Ba2AlTaO6 in P4/mmm, neutral Ta vacancy, 40-atom cell, from the pure elements by GGA-PBEsol -> defect formation enthalpy ΔHf 15.1 eV